Calculated properties

Q: What does PBE give for a (110)-oriented monoclinic CoGe surface (10.7 Å slab)?
A: The electronic DOS in a window of about ±0.2 eV centered on the Fermi energy is 0.807 states/eV per atom.

Task: estimate the SevenNet-0 (machine-learned potential) result for tetragonal Sr2TiPbO6 (P4mm).
Answer: cell volume per atom 14 Å3/atom

Q: What does PBE give for a (001)-oriented orthorhombic PtSi surface (Pnma) (12.0 Å slab)?
A: The electronic DOS in a window of about ±0.2 eV centered on the Fermi energy is 0.328 states/eV per atom.

Q: What does r2SCAN give for a Ca dopant on a K site in cubic ordered KTa0.5Nb0.5O3 (Fm-3m) (substitution level 1/8) (remark: doubtful: the cell's symmetry or starting geometry may have kept it from a lower structure)?
A: The mean distance between the dopant and its 12 nearest neighbours is 2.758 Å.